Formula, Space group, System, Functional, Remark, Result
Cu2CdSiSTe2Se, Cm, -, DFT (r2SCAN), -, enthalpy of formation -0.4 eV atom⁻¹
CuTaN2, P4/mmm, -, hybrid DFT (HSE06), -, electronic density of states near the Fermi level (within about 0.2 eV) 0.253 states/eV per atom; ⟨v_F⟩ 7.617 10⁵ m/s
Rb2VCl3F, Immm, -, PBE0-1/3, not the ground state, theoretical bandgap 5.3 eV
Nb3Zn, Pm-3m, with the lattice vectors of Zr3Zn, DFT-PBEsol, -, theoretical bandgap 0.0 eV
CaTlSbBr2Cl4, C2, [001] axis strained uniaxially by -1.5%, hybrid DFT (HSE06), -, theoretical bandgap 3.7 eV
LuYTa2O8, P2, -, hybrid DFT (HSE06), -, enthalpy of formation -3.4 eV atom⁻¹
CuAlSn2O6, R3, under an applied pressure of 4 GPa, hybrid DFT (HSE06), doubtful, theoretical minimum direct energy gap 1.210 eV
Y3ZrN4, Cmmm, -, rev-vdW-DF2, -, electronic density of states near the Fermi level (within about 0.2 eV) 0.147 states/eV per atom
PbTiF6, Fm-3m, -, vdW-DF-cx, -, m_e* 3.27 m_0
TiV3NiZn, I4/mmm, -, DFT (LDA), -, electronic density of states near the Fermi level (within about 0.4 eV) 1.072 states/eV per atom
NiAuAgIn2, P3m1, -, HISS, -, cell volume per atom 19 A^3/atom
Ag2GeSTe2, P3m1, -, PET-OMat-S (machine-learned potential), -, lowest optical phonon frequency at Γ (imaginary shown as negative) -54.81 cm-1